acetone adsorbed on amorphous SiO2 with 4.1 F per nm², coverage 0.69 per nm², intact
functional: r2SCAN+rVV10
remark: not checked against measurements; one small patch, and a learned potential made the glass; the surface is metastable, as it has a lower form; at best metastable, as a reacted form is lower in r2SCAN+rVV10
Ead (negative values indicate attraction to the surface): -0.67 eV

a-InGaZnO4 at a low density of 4.75 g/cm³, Ga atom (bonded to 4 O; 3.33 Å from the defect) at an O vacancy (charge 0; the missing O was bonded to 2 In, 1 Ga and 1 Zn; nearest metals Zn at 1.8 Å, Ga at 1.9 Å, In at 2.6 Å, In at 2.6 Å and Ga at 3.3 Å)
functional: HSE06 on r2SCAN geometries
remark: such values missed their lab check; a learned potential made the glass
⁷¹Ga NMR quadrupolar coupling parameter C_Q: -21.9 MHz

H⁺ bound to O at the 180° (100) domain wall in orthorhombic Pca2_1 Hf0.5Zr0.5O2, with the tetragonal pattern kept and the polar layers in register, cations ordered in planes that alternate along c, charge +1, defect at (0.25, 0.75, 0.25) of the non-polar parent's cell, 3-fold O site, one defect per 51 Å² of wall, wall moving with oxygen staying in its cation tetrahedron
functional: HSE06 on r2SCAN+rVV10 geometries
remark: not checked against measurements; the fixed cell favours places midway through a step; depends on the cell's width; a lower path may be missing; uncorrected for its images' field, which can attract the wall
barrier to the wall stepping through the defect in the more favorable direction: 0.568 eV
migration barrier for the domain-wall step through the defect, harder direction: 0.663 eV
largest overall uphill energy for the domain wall to get past the defect, easier of the two directions: 0.655 eV
maximum cumulative energy rise as the domain wall passes the defect, harder direction: 0.663 eV

RhAl in Pm-3m, freestanding 1.89-nm-thick (110)-oriented thin film, 9 atomic layers, 300 K, current along [001]
functional: RPBE on rescaled r2SCAN geometries
remark: not checked against measurements
ballistic conductance per unit width: 13.2 G₀/nm
Sharvin conductance per unit area: 0.531 ×10¹⁵ S/m²
ballistic conductance per unit area relative to bulk: 1.11
fraction of bulk conductivity at the same constant scattering time: 0.893

CH3 on Co/Si-terminated CoSi(100) in the presence of preadsorbed oxygen (7.7 × 10¹⁴ atoms/cm²), 1.17 nm² cell
functional: r2SCAN+rVV10//rev-vdW-DF2
remark: the same calculation in rev-vdW-DF2 missed its lab check on clean surfaces; the surface itself rearranges; the energy of spin polarization is rev-vdW-DF2's; the layer rearranges into a lower form than its reference; the layer has a lower arrangement that the search missed; the slab's lower magnetic state isn't used
adsorption energy, with more negative values meaning stronger binding: -2.79 eV
change in adsorption energy relative to the clean surface (positive = weaker binding): -0.52 eV

Si-for-Al substitution at the Σ5 (310)[001] symmetric tilt grain boundary in NiAl of CsCl type, most stable site, one solute atom per 0.78 nm²
functional: r2SCAN
nearest Ni neighbour distance from the Si solute: 2.31 Å
nearest Al neighbour distance from the Si solute: 2.50 Å
site volume of the Si solute from Voronoi tessellation: 12.1 Å³

gaseous H2NO, name: aminoxyl radical
functional: binary-encounter-Bethe (BEB) theory on Hartree-Fock orbitals with an ωB97M-V threshold
remark: not checked against measurements
electron-impact ionisation rate coefficient for Maxwellian electrons at kT = 2 eV: 6.8e-17 m³/s
electron-impact ionisation rate coefficient for Maxwellian electrons at kT = 3 eV: 5.7e-16 m³/s
electron-impact ionisation rate coefficient for Maxwellian electrons at kT = 5 eV: 3.9e-15 m³/s
electron-impact ionisation rate coefficient for Maxwellian electrons at kT = 10 eV: 2.2e-14 m³/s

gas-phase dissociative electron attachment e⁻ + In(CH2SiMe3)Cl2 → In(CH2SiMe3)Cl⁻ + Cl
functional: ωB97M-V//ωB97X-D3(BJ)
remark: not checked against measurements
thermodynamic threshold energy at 0 K: 1.66 eV

Si, nearest-neighbor Al_Si–N_Si pair, charge -1, spin 1/2, about Cs symmetry, nucleus: Si with 4 Si at 2.36 Å, 5.87 Å from the atom with the most spin
functional: HSE06
remark: the isotropic part lacks core polarization
²⁹Si isotropic hf coupling (Axx + Ayy + Azz)/3: -17.9 MHz
anisotropic HF interaction constant b for ²⁹Si (defined by A∥ = a + 2b): -1.84 MHz

dissociative electron capture by gaseous AlCl2(SH) to give AlCl(SH)⁻ and atomic chlorine
functional: PBE0-D3(BJ)//ωB97X-D3(BJ)
remark: not checked against measurements
thermodynamic threshold energy at 0 K: 2.81 eV

amorphous InGaZnO_x (In/Ga/Zn molar ratio 2/1/3), O atom (bonded to 1 In and 3 Zn; 3.24 Å from the defect) at interstitial H (charge -1; as H on metal; nearest metals In at 1.8 Å, In at 2.5 Å, In at 2.9 Å, In at 3.2 Å and Zn at 3.3 Å)
functional: HSE06 on r2SCAN geometries
remark: such values missed their lab check; a learned potential made the glass; usually not the lowest form at this charge
¹⁷O NMR quadrupolar coupling parameter C_Q: -2.31 MHz

electron-attachment-induced cleavage of vapor-phase OsOCl2 into neutral OsOCl and the atomic chlorine anion
functional: PBE0-D3(BJ)//ωB97X-D3(BJ)
remark: not checked against measurements; includes a large, rough spin-orbit shift
thermodynamic threshold energy at 0 K: 0.27 eV

clean Ru(0001), reaction SiMe2Cl2 → SiC2H6* + Cl* + Cl* (SiMe2Cl2 = dichlorodimethylsilane), 1.01 nm² cell, gas at 10 Pa
functional: transition-state theory on rev-vdW-DF2//r2SCAN+rVV10
remark: this method missed its lab check on sticking probabilities; with estimated vibrations
lg(r_net / s⁻¹) per site, competing pathways excluded, T = 150 °C: 1.8
lg(r_net / s⁻¹) per site, competing pathways excluded, T = 250 °C: 1.5
lg(r_net / s⁻¹) per site, competing pathways excluded, T = 350 °C: 1.3
lg(r_net / s⁻¹) per site, competing pathways excluded, T = 450 °C: 1.1

amorphous GaZnO_x (Ga/Zn = 1/1), Zn atom (neighbours O at 1.87, 1.94, 2.04 and 2.28 Å; nearest metal Zn at 2.84 Å; 3.22 Å from the defect) at an O vacancy (charge +1; the missing O was bonded to 1 Ga and 2 Zn; nearest metals Ga at 1.5 Å, Zn at 2.1 Å, Zn at 2.2 Å, Ga at 2.9 Å and Ga at 3.2 Å)
functional: HSE06 on r2SCAN geometries
remark: a learned potential made the glass; this form is never the stable one in HSE06
s-projected atomic spin population (PAW sphere): 0.003 electrons
spin-up minus spin-down p occupancy of the atom's PAW sphere: 0.002 electrons
atomic d spin population ρd within the PAW radius: 0.001 electrons

amorphous InGaZnO_x (In/Ga/Zn molar ratio 2/3/1), Ga atom (bonded to 4 O; 3.88 Å from the defect) at an O vacancy (charge 0; the missing O was bonded to 2 In and 1 Ga; nearest metals In at 2.2 Å, In at 2.3 Å, Ga at 2.9 Å, In at 3.0 Å and Zn at 3.4 Å)
functional: r2SCAN
remark: not checked against measurements; a learned potential made the glass; it may ionize in a larger cell; with the core hole its sign may differ
Ga 1s BE shift (initial state only) vs. mean Ga BE of the defect-free film: 0.22 eV
Ga 1s BE shift (initial state only, same atom, defective minus pristine): 0.03 eV

orthorhombic (Pca2_1) Hf0.5Zr0.5O2(001) ferroelectric capacitor with Ir(110) electrodes at zero bias, 8 cation planes thick, ordered alloy, fcc Ir strained to fit the film, abrupt single-domain model, polarization counted from cubic fluorite, at the interface that the polarization points away from
functional: r2SCAN+rVV10
remark: not checked against measurements
areal density of contacts between hafnium in the film and iridium in the electrode: 7.6 per nm²
minimum distance between Hf in the film and Ir in the electrode: 2.99 Å
⟨d⟩ of Hf(film)–Ir(electrode) contacts: 3.37 Å

β-Si3N4, point defect Se_N, in its lowest form at each charge
functional: HSE06
remark: not checked against measurements
formation energy change ΔE_form at the VBM for defect charge -3 and a -1.5% hydrostatic change in cell volume: 78 meV
formation energy change ΔE_form at the VBM for defect charge -3 and a +1.5% hydrostatic change in cell volume: -96 meV
formation enthalpy change of the defect in charge state -3 with -2% equibiaxial strain in the (001) plane, Fermi energy at the valence-band edge: -343 meV
formation enthalpy change of the defect in charge state -3 with +2% equibiaxial strain in the (001) plane, Fermi energy at the valence-band edge: 254 meV
ΔE_form (-1% strain, uniaxial stress ∥ [100], q = -3, EF at VBM, most stable orientation): -92 meV
ΔE_form (+1% strain, uniaxial stress ∥ [100], q = -3, EF at VBM, most stable orientation): -8 meV

splitting of the Ge-Ge bond by HF under aqueous conditions in the GeH2F-GeH3 cluster representing germanium, 3 further explicit waters, etchant at 1 mol/L, associative path
functional: r2SCAN-D4/SMD//B3LYP-D4
remark: this method missed its lab check; ωB97M-V's barriers for Ge and SiGe are far above those from measured etch rates
activation free energy at 25 °C (largest rise from the reactants or any earlier minimum): 129.3 kJ/mol
log10(k_Eyring/s⁻¹) per bond at 25 °C with 1 mol/L etchant: -9.9

HMe-amd adsorbed on Si-terminated IrSi(011) (axes b < a < c), HMe-amd: N,N'-dimethylacetamidine
functional: rev-vdW-DF2
vibrational zero-point energy change accompanying adsorption: 0.07 eV
net Bader charge of the adsorbate: -0.07 e
ΔΦ_ads at an area of 1.57 nm² per adsorbate: -1.28 eV
maximum harmonic vibrational wavenumber of the adsorbate: 3072 cm^-1

atomic N adsorbed on hydroxylated monoclinic HfO2(-111), with 2.3 terminal OH, 2.3 bridging OH and 2.3 H2O per nm², coverage 0.76 per nm²
functional: HSE06-D3//r2SCAN+rVV10
remark: not checked against measurements; at best metastable, as a reacted form is lower in r2SCAN+rVV10; a bond of the surface opens
Ead (negative values indicate attraction to the surface): -1.58 eV
adsorption energy using one-half the total energy of free N2 as the zero: 3.33 eV

perovskite-type CaTiO3 in which magnesium replaces 1 of the calcium atoms in 8 formula units, stress-free, space group Pm, pseudocubic axes a ≤ b ≤ c, single domain at 0 K and fixed strain
functional: r2SCAN+rVV10 with PBEsol's Born charges and ε∞
remark: this method missed its lab check; the cell is polar, so this may be a frozen ferroelectric's response; r2SCAN+rVV10 overestimates undoped CaTiO3's permittivity
differential permittivity along b averaged over fields from −1 to +1 MV/cm: 155
induced polarization ΔP along b at E = 1 MV/cm: 13.61 μC cm⁻²
energy storage density at 1 MV/cm along b: 5.93 J/cm³

Pd(100) slab with a single Cu-for-Pd substitution at 1.9 Å depth
functional: RPBE on rescaled rev-vdW-DF2 geometries
remark: the same calculation in rev-vdW-DF2 missed its lab check on pure metals
substitution energy of Cu for Pd relative to bulk Cu and bulk Pd: -0.31 eV
energy of the impurity at this site relative to the same kind of site 3.9 Å deep (negative means more stable here): -0.03 eV

amorphous InGaO_x (In/Ga = 3/1), In atom (bonded to 6 O; 3.72 Å from the defect) at interstitial H (charge -1; as H on metal; nearest metals Ga at 1.5 Å, Ga at 3.0 Å, In at 3.0 Å, Ga at 3.1 Å and Ga at 3.2 Å)
functional: LAK on r2SCAN geometries
remark: such values missed their lab check, which had only other elements; a learned potential made the glass; usually not the lowest form at this charge
¹¹⁵In quadrupolar coupling constant C_Q: -309 MHz

amorphous InGaZnO_x (In/Ga/Zn molar ratio 3/1/1), In atom (bonded to 5 O; 3.28 Å from the defect) at an O vacancy (charge +2; the missing O was bonded to 3 In; nearest metals In at 2.1 Å, In at 2.2 Å, In at 2.3 Å, In at 3.2 Å and In at 3.3 Å)
functional: HSE06 on r2SCAN geometries
remark: such values missed their lab check, which had only other elements; a learned potential made the glass
¹¹⁵In quadrupolar coupling constant C_Q: -152 MHz

CH3NCH2/Mo(111)
functional: detailed balance with unit sticking on RPBE//rev-vdW-DF2
remark: the same calculation in rev-vdW-DF2 missed its lab check on binding energies
log10(k_des/s⁻¹) at 200 °C: 4.0
log10(k_des/s⁻¹) at 300 °C: 6.3
log10(k_des/s⁻¹) at 400 °C: 7.9

*SiBr3N(CH3)2 → *SiBr2N(CH3)2 + *Br on t-WSi2(112) (tetragonal phase, Si-terminated)
functional: harmonic transition-state theory on r2SCAN+rVV10//rev-vdW-DF2
remark: the same calculation in rev-vdW-DF2 missed its lab check on barriers
log10(k1/s⁻¹), forward step, T = 200 °C: 6.3
log10(k1/s⁻¹), forward step, T = 300 °C: 7.4
log10(k1/s⁻¹), forward step, T = 400 °C: 8.2
log10 of the backward rate constant in site⁻¹ s⁻¹ at 300 °C and unit coverages: -8.1
log10 of the reactive sticking probability at 300 °C: -2.2

the gas-phase dissociative ionization e⁻ + Sc(vinyl)Cl2 → ScCl2⁺ + C2H3 + 2 e⁻
functional: ωB97M-V//ωB97X-D3(BJ)
remark: not checked against measurements
thermodynamic threshold energy at 0 K: 10.68 eV

wurtzite AlN in P63mc, W on Al's site
functional: HSE06
dNN(W–N) at q = 0: 1.96 Å
W dopant offset from the lattice site at q = 0: 0.38 Å
dNN(W–N) at q = -1: 2.05 Å
W dopant offset from the lattice site at q = -1: 0.52 Å
dNN(W–N) at q = -2: 2.11 Å
W dopant offset from the lattice site at q = -2: 0.25 Å

(111) surface of iridium with 25% of its fcc hollows occupied by oxygen in a 2×2 superstructure, C atom (in CH3Cl2Si; bonded to 3 H and Si) of reacted SiMeCl3 (split into CH3Cl2Si (on Ir and O) and Cl (on Ir)), coverage 0.98 per nm²
functional: RPBE ΔSCF on r2SCAN+rVV10 geometries
remark: not checked against measurements; other products may be lower
core-level C 1s binding-energy shift (relative to C bonded to 3 H and Si in gaseous SiMeCl3, after adding the adsorbate-free surface's work function): -1.50 eV

gas-phase reaction Y(C5Me5)3 → Y(C5Me5)2 + C5Me5
functional: PBE0-D3(BJ)
remark: not checked against measurements
enthalpy of bond dissociation at 298 K: 201.2 kJ/mol
entropy of reaction at 298 K and 1 bar: 277 J/(mol K)

Zn/Si co-substituted wurtzite GaN with cation-site fractions of 8.33% Zn and 8.33% Si, (0001) film at -2% biaxial strain, one quasi-random Ga40Zn4Si4N48 cell
functional: r2SCAN+rVV10
density: 6.124 g/cm^3
ω_eff,⊥ of the polar phonons (⊥ c): 581 cm^-1
ω_eff,∥ of the polar phonons (∥ c): 549 cm^-1

Ge in Fd-3m, Ge-site As at the (111) ESF, charge +1, relative to its site in the bulk
functional: PBEsol on rescaled r2SCAN geometries (VASP)
remark: not checked against measurements
E_seg (cubic stacking, 1.2 Å from the fault midplane): -0.010 eV
E_seg (hexagonal stacking, 2.0 Å from the fault midplane): -0.033 eV